We ran PET-OMat-S (machine-learned potential) on TaTi4Si5 (P4/mmm) and found that its min. optical phonon freq. at Γ (imag. as negative) is 40.49 cm^-1.
We ran r2SCAN on Al2GaInO6 (Cm) and found that its min. optical phonon freq. at Γ (imag. as negative) is 70.10 cm^-1, its mean clamped-ion dielectric constant is 3.605 and its long-wavelength index of refraction (isotropic average) is 1.899.
When Pd12InSn2 (I4/m) is calculated with PET-OMAD-S (machine-learned potential), the min. optical phonon freq. at Γ (imag. as negative) is 99.34 cm^-1.
When Ti6VAl5 (P2/m) is calculated with MACE-MPA-0 (machine-learned potential), the min. optical phonon freq. at Γ (imag. as negative) is 110.0 cm^-1.
We ran PBEsol on SrCl2 (Pnnm) (on the lattice of CaCl2) and found that its min. optical phonon freq. at Γ (imag. as negative) is -33.39 cm^-1, its mean clamped-ion dielectric constant is 2.972 and its long-wavelength index of refraction (isotropic average) is 1.724. Experiment gives unstrained SrCl2 (Fm-3m) a refractive index of 1.65 (at 589 nm). Experiment gives unstrained SrCl2 (fluorite, Fm-3m) an electronic permittivity of 2.72.
We ran MACE-MPA-0 (machine-learned potential) on Ti3V2C3N2 (I4/mmm) and found that its min. optical phonon freq. at Γ (imag. as negative) is 143.3 cm^-1.
We ran SevenNet-l3i5 (machine-learned potential) on Pb2Ge3O8 (C2/m) and found that its min. optical phonon freq. at Γ (imag. as negative) is 73.14 cm^-1.
When WBa3N3 (Cmcm) is calculated with MACE-MPA-0 (machine-learned potential), the min. optical phonon freq. at Γ (imag. as negative) is 32.07 cm^-1.
We ran MACE-MPA-0 (machine-learned potential) on Cd2La3YO8 (Amm2) and found that its min. optical phonon freq. at Γ (imag. as negative) is -202.9 cm^-1.
When AlZnSbS (R3m) is calculated with PET-OMat-S (machine-learned potential), the min. optical phonon freq. at Γ (imag. as negative) is 52.29 cm^-1.
We ran MACE-MPA-0 (machine-learned potential) on Mn2Se3 (P21/m) and found that its min. optical phonon freq. at Γ (imag. as negative) is 63.10 cm^-1.
We ran r2SCAN+D3(BJ) on SnTiSe2Te2 (P2/m) and found that its min. optical phonon freq. at Γ (imag. as negative) is 39.33 cm^-1.
When Ni14PtFe (Amm2) is calculated with EAM (force field), the min. optical phonon freq. at Γ (imag. as negative) is 80.87 cm^-1.
When Sn2GeSi5 (Amm2) is calculated with PET-MAD-S 1.6 (machine-learned potential), the min. optical phonon freq. at Γ (imag. as negative) is 57.63 cm^-1.
When As2O2Te (I4/mmm) is calculated with SevenNet-0 (machine-learned potential) (remark: doubtful: it relaxed to a cell whose proportions differ from the given one's by over 8%), the min. optical phonon freq. at Γ (imag. as negative) is -66.14 cm^-1.
We ran PBEsol on FeCaSrH6 (F-43m) and found that its min. optical phonon freq. at Γ (imag. as negative) is 174.0 cm^-1 and its birefringence Δn (ne − no) is 0.000.
When LiCs2NF6 (Fm-3m) (at 3 GPa) is calculated with PET-OMat-S (machine-learned potential), the min. optical phonon freq. at Γ (imag. as negative) is -330.7 cm^-1.
When TaW4MoAs6 (P3m1) is calculated with PET-MAD-S 1.6 (machine-learned potential), the min. optical phonon freq. at Γ (imag. as negative) is 11.09 cm^-1.
When TiTa2Mo5 (I4/mmm) is calculated with PET-MAD-S 1.6 (machine-learned potential), the min. optical phonon freq. at Γ (imag. as negative) is 124.9 cm^-1.
When a sheet of NbS2 (+2% uniaxial strain in its plane, at right angles to a shortest lattice vector, other dimensions held) is calculated with r2SCAN, the min. optical phonon freq. at Γ (imag. as negative) is 181.0 cm^-1.
We ran PET-OMat-S (machine-learned potential) on Co2WSi3 (P-4m2) and found that its min. optical phonon freq. at Γ (imag. as negative) is 193.1 cm^-1.
We ran PET-OMAD-S (machine-learned potential) on Hg9ZnMg2S6Te6 (Cm) and found that its min. optical phonon freq. at Γ (imag. as negative) is 14.98 cm^-1.
When C14H4S12 (P-1) (at 2 GPa) is calculated with rVV10, the min. optical phonon freq. at Γ (imag. as negative) is 56.43 cm^-1.
We ran rVV10 on GaFe4Hf3 (R-3m) and found that its min. optical phonon freq. at Γ (imag. as negative) is 105.6 cm^-1.